Formula & Space group & Method & Volume [Å³/atom] \\
\hline
cubic CuW$_{3}$ & Pm$\bar{3}$m, No. 221 & EAM (force field) & 16 \\